[DFT-r2SCAN] tetragonal MgZn₃Te₄ (P-4m2): cell volume per atom = 29.8 Å^3/atom
[DFT-r2SCAN] hexagonal Ti₂S (P6₃/mmc): D_calc = 4.400 g/cm³, mean NN distance = 2.470 Å, unit cell dimension a = 3.204 Å, unit cell dimension c = 10.85 Å, average Ti-site bond length (3 nearest neighbors) = 2.470 Å; vs observed: Ti2S (Pnnm): density = 4.6 g/cm³
[DFT-r2SCAN] orthorhombic CoNiAgIr (Pmm2), +0.5% [010] uniaxial strain: unit cell dimension a = 2.703 Å, unit-cell edge length b = 4.237 Å, unit cell dimension c = 4.791 Å, D_calc = 12.64 g/cm³, mean NN distance = 2.551 Å, smallest first-neighbour distance of nickel = 2.473 Å
[GW (G0W0@r2SCAN)] monoclinic InGa₃As₄ (Pm): computed direct band gap = 0.849 eV; vs observed: In0.25Ga0.75As (alloy, F-43m): band gap = 1.18 eV (film, strained on GaAs, optical measurement)
[PBEsol+DMFT] L12 TaCo3 (Pm-3m), +1.6% biaxial strain in the (111) plane: largest long-lived d-shell local moment in the paramagnetic state = 0.235 μ_B, max. instantaneous d moment = 1.449 μ_B, quasiparticle mass enhancement = 1.508
[B1WC] 4H-zinc sulfide, +1.2% [11-20] uniaxial strain: computed E_g = 3.20 eV; vs observed: unstrained ZnS (4H, P63mc): band gap = 3.85 eV
[r2SCAN+D4] MgCd2BeS4 (Pm): cell volume per atom = 21.5 Å^3/atom
[DFT-PBEsol] orthorhombic In₄GaAsSb₄ (Imm2), at p = 1.5 GPa: cell volume per atom = 31.1 Å^3/atom
[DFT-PBEsol] tetragonal LaIrIn₅ (P4/mmm): resistivity ρ at 300 K = 14.2 μΩ cm
[DFT-r2SCAN] monoclinic Nb₄VCrC₂N₄ (Cm), ε_biax = +3% in the (100) plane: cell volume per atom = 10.7 Å^3/atom
[DFT-HSE06] chalcopyrite copper gallium telluride: cell volume per atom = 27.7 Å^3/atom
[DFT-r2SCAN] triclinic MoW₃O₁₂ (P1): polycrystalline P-wave velocity = 3.981 km/s, transverse elastic wave velocity in the polycrystal = 2.610 km/s, elastic-constant Debye temperature T_D = 359.9 K
[PET-OMAD-S (machine-learned potential)] cubic CsRbV₂N₄ (F-43m), -1% [110] uniaxial strain: strain-induced change in total energy = 0.572 meV/atom, applied uniaxial stress (σ > 0 for tension) = -1.061 GPa
[DFT-HSE06] monoclinic gallium antimonate (GaSbO₄) (P2₁/c): E_f = -1.64 eV/atom
[HISS] CdAgBi (P63mc): DOS near E_F (about ±0.2 eV) = 0.282 states/eV per atom
[BEEF-vdW] SrYAu2Ga2 (P-3m1): cell volume per atom = 23.8 Å^3/atom
[DFT-r2SCAN] tetragonal MnPtCu₂ (I4/mmm), +4.5% [110] uniaxial strain: unit cell dimension a = 3.827 Å, unit cell dimension c = 7.333 Å, D_calc = 11.67 g/cm³, mean NN distance = 2.648 Å, smallest first-neighbour distance of copper = 2.648 Å, d_max from Cu to its first coordination shell = 2.763 Å
[DFT-PBEsol] tetragonal AgCuTl₂S₄ (I-42m), ε_biax = +2.4% in the (001) plane (remark: without LO-TO splitting): highest optical phonon frequency at Γ = 284 cm-1
[MGGAC] tetragonal Ag₄I₃Br (I-42m): orientationally averaged effective hole mass (harmonic average) = 0.622 m_e
[DFT-PBEsol] tetragonal Sc₃ZnGa₂ (P4/mmm): resistivity ρ at 300 K = 27.5 μΩ cm
[PET-OMat-S (machine-learned potential)] tetragonal Pt₅Zn (P4/mmm): cell volume per atom = 15.3 Å^3/atom
[DFT-PBEsol] cubic V₂MoCr (Fm-3m) (remark: without LO-TO splitting): highest optical phonon frequency at Γ = 309 cm-1
[DFT-HSE06] cubic LiRbKAs (F-43m): D_calc = 2.628 g/cm³, mean NN distance = 3.486 Å, unit cell dimension a = 8.050 Å, average Li-site bond length (8 nearest neighbors) = 3.486 Å
[DFT-PBEsol] trigonal BaLaNi₂P₂ (P-3m1), cell parameters taken from BaLaNi₂As₂: wavenumber of the lowest-lying optical phonon at the Brillouin zone centre (negative if imaginary) = 66.16 cm-1